{"formula": "β-Si3N4", "sg": "P63/m", "case": "Si on N's site next to Si on N's site, charge +1, spin 1/2, on the N site with 3 Si at a mean 1.73 Å and the N site with 3 Si at a mean 1.73 Å, about C3 symmetry", "xc": "HSE", "remark": "this charge is never the stable one", "summed spin population Σρ(N) [electrons]": 0.28, "summed spin population Σρ(Si) [electrons]": 0.72}